{"formula": "the gas-phase ligand exchange MoO2Br2 + Al(CH3)2Cl → MoO2BrCl + Al(CH3)2Br", "xc": "collision-limit rate theory on ωB97M-V//ωB97X-D3(BJ)", "remark": "not checked against measurements; no saddle was found, and the real rate may be far lower", "log10 of an upper bound on the reaction probability per collision (100 °C, high-pressure limit)": -0.6, "log10 of an upper bound on the reaction probability per collision (200 °C, high-pressure limit)": -0.5, "log10 of an upper bound on the reaction probability per collision (300 °C, high-pressure limit)": -0.4, "log10 of an upper bound on the reaction probability per collision (400 °C, high-pressure limit)": -0.4}
{"formula": "the a fault with a vector of about [0.59 -0.59 0.59], which began as the antiphase boundary on (1 2 1) with displacement vector 1/2[1 -1 1] in CsCl-type RuAl", "xc": "r2SCAN meta-GGA", "remark": "it slid to another displacement vector as it relaxed", "radius of the largest interstitial hole, to the nearest nucleus [Å]": 1.77}
{"formula": "monoclinic ZrO2", "sg": "P21/c", "case": "Ta on Zr's site, in its lowest form at each charge", "xc": "HSE06 hybrid DFT", "remark": "the supercell may bias an open shell's anisotropy; not checked against measurements", "slope of the formation energy with tensile biaxial strain in the (001) plane (charge 0) [meV/%]": 54, "slope of the formation energy with tensile strain under uniaxial stress along [100] (charge 0) [meV/%]": 12}
{"formula": "electron-attachment-induced cleavage of vapor-phase SF3Br into neutral SF3 and the atomic bromine anion", "xc": "r2SCAN-D4//ωB97X-D3(BJ)", "remark": "not checked against measurements", "thermochemical threshold energy at 0 K [eV]": -1.49}